Simulation summary

Crystal & Space group & System & Theory & Remark & a_iso(⁹¹Zr) [MHz] \\
\hline
monoclinic ZrO2 & - & Ca at the Zr position (CaZr), charge -1, spin 1/2, about C1 symmetry, nucleus: Zr with 7 O at 2.05 to 2.24 Å, 2.22 Å from the atom with the most spin & r2SCAN on HSE06 geometries & this charge is never the stable one; the isotropic part is numerically unsure by about 3 MHz; the isotropic part lacks core polarization; in a test radical the isotropic part was over 25% off the all-electron value & 9.21 \\
ordered Hf0.5Zr0.5O2 & Pc & Al at the Zr position paired with Ti at the Hf position (AlZr–TiHf), polar orthorhombic phase, Hf and Zr in alternate (001) planes, charge -2, spin 1/2, about C1 symmetry, nucleus: Zr with 7 O at 2.05 to 2.23 Å, 3.4 Å from the atom with the most spin & DD-PBE0 on HSE06 geometries & hardly checked against measurements for such a metal; the isotropic part is numerically unsure by about 3 MHz; the isotropic part lacks core polarization & -6.57 \\